Simulation summary

| Formula | System | Method | Remark | Piezoelectric tensor element e31 [C m⁻²] | Piezoelectric tensor element e32 [C m⁻²] | Piezoelectric tensor element e15 [C m⁻²] | Piezoelectric tensor element e24 [C m⁻²] |
|---|---|---|---|---|---|---|---|
| polar orthorhombic (Pca21) Hf0.5Zr0.5O2 with Ga on 6.25% of the cation sites and P on 6.25% of the cation sites | stress-free, one quasi-random Hf14Zr14Ga2P2O64 cell, single domain, axis 1 the long one and 3 along the polarization as counted from fluorite | DFT (LDA) | not checked against measurements | -0.85 | -1.14 | -0.01 | 0.78 |
| vacancy-compensated Ho-doped Pca2₁ Hf0.5Zr0.5O2, Ho on 12.5% of cation sites and vacancies on 3.12% of O sites | stress-free, one quasi-random Hf14Zr14Ho4O62 cell, single domain, axis 1 the long one and 3 along the polarization as counted from fluorite | DFT-r2SCAN | not checked against measurements | -0.24 | -1.09 | 0.16 | 0.71 |
| ZrO2:(Si,Ti) in the polar Pca2₁ phase, on 3.12% and 3.12% of cation sites respectively | stress-free, one quasi-random Zr30SiTiO64 cell, single domain, axis 1 the long one and 3 along the polarization as counted from fluorite | DFT (LDA) | not checked against measurements; the polar phase is strongly distorted | -0.11 | -3.60 | -0.04 | 1.27 |